OsGe2 in #12
functional: r2SCAN, intrinsic part, bands filled at 300 K
spin Hall conductivity in r2SCAN: 11 ħ/e S/cm
spin Hall conductivity in r2SCAN with the spin along its own flow: 22 ħ/e S/cm

TlHf2C in #194
functional: r2SCAN, intrinsic part, bands filled at 300 K
spin Hall conductivity in r2SCAN: -465 ħ/e S/cm
spin Hall conductivity in r2SCAN with the spin along its own flow: 231 ħ/e S/cm

AgPt2 in #194
functional: r2SCAN, intrinsic part, bands filled at 300 K
spin Hall conductivity in r2SCAN: 1367 ħ/e S/cm
spin Hall conductivity in r2SCAN with the spin along its own flow: 312 ħ/e S/cm

NbPtO2 in #187
functional: r2SCAN, intrinsic part, bands filled at 300 K
spin Hall conductivity in r2SCAN: 230 ħ/e S/cm
spin Hall conductivity in r2SCAN with the spin along its own flow: 319 ħ/e S/cm

WAs2 in C2/m
functional: r2SCAN, intrinsic part, bands filled at 300 K
spin Hall conductivity in r2SCAN: 58 ħ/e S/cm
spin Hall conductivity in r2SCAN with the spin along its own flow: 131 ħ/e S/cm

MoPt2-type Pt2W
functional: r2SCAN, intrinsic part, bands filled at 300 K
spin Hall conductivity in r2SCAN: 105 ħ/e S/cm
spin Hall conductivity in r2SCAN with the spin along its own flow: 110 ħ/e S/cm

Mg2Ta3In3Bi7 in P4/nmm
functional: r2SCAN, intrinsic part, bands filled at 300 K
spin Hall conductivity in r2SCAN: 111 ħ/e S/cm

IrSnTe in #198
functional: r2SCAN, intrinsic part, bands filled at 300 K
spin Hall conductivity in r2SCAN: 668 ħ/e S/cm
spin Hall conductivity in r2SCAN with the spin along its own flow: 35 ħ/e S/cm

B19 IrW
functional: r2SCAN, intrinsic part, bands filled at 300 K
spin Hall conductivity in r2SCAN: -223 ħ/e S/cm
spin Hall conductivity in r2SCAN with the spin along its own flow: 155 ħ/e S/cm

PtRh in #166
functional: r2SCAN, intrinsic part, bands filled at 300 K
spin Hall conductivity in r2SCAN: 1767 ħ/e S/cm
spin Hall conductivity in r2SCAN with the spin along its own flow: 256 ħ/e S/cm

LiTaNb2HO3 in P4/mmm
functional: r2SCAN, intrinsic part, bands filled at 300 K
remark: without its moments
spin Hall conductivity in r2SCAN: -645 ħ/e S/cm
spin Hall conductivity in r2SCAN with the spin along its own flow: 107 ħ/e S/cm

ScBiTe2 in #166
functional: r2SCAN, intrinsic part, bands filled at 300 K
spin Hall conductivity in r2SCAN: -23 ħ/e S/cm
spin Hall conductivity in r2SCAN with the spin along its own flow: 45 ħ/e S/cm

Hf3NH2 in #166
functional: r2SCAN, intrinsic part, bands filled at 300 K
spin Hall conductivity in r2SCAN: -333 ħ/e S/cm
spin Hall conductivity in r2SCAN with the spin along its own flow: 5 ħ/e S/cm

Bi3PbTl4 in #123
functional: r2SCAN, intrinsic part, bands filled at 300 K
spin Hall conductivity in r2SCAN: 670 ħ/e S/cm
spin Hall conductivity in r2SCAN with the spin along its own flow: 143 ħ/e S/cm

Nb2Ta5 in #191
functional: r2SCAN, intrinsic part, bands filled at 300 K
spin Hall conductivity in r2SCAN: 75 ħ/e S/cm
spin Hall conductivity in r2SCAN with the spin along its own flow: 92 ħ/e S/cm

Hf3Ge2 in #127
functional: r2SCAN, intrinsic part, bands filled at 300 K
spin Hall conductivity in r2SCAN: -304 ħ/e S/cm
spin Hall conductivity in r2SCAN with the spin along its own flow: 42 ħ/e S/cm